Computed values

DFT-r2SCAN predicts that the (1 1 0) surface of triclinic B6Ba3Ge2O16 in P-1 (remark: may be polar) has a surface energy of 0.81 J/m2.
the Bethe-Salpeter equation (on r²SCAN's bands) predicts that tetragonal CaCeF8Li2 in I-4 has a binding energy of the lowest singlet exciton by the Bethe-Salpeter equation of 2.760 eV, a height of the lowest singlet exciton above the lowest triplet of 84.6 meV, a best-polarised oscillator strength of the first bright exciton of 0.2 per nm³, a total oscillator strength of the first bright exciton of 0.13 per nm³, a separation of the lowest singlet from the first that isn't dark of 64 meV and a height of the first bright exciton above the lowest singlet of 227 meV.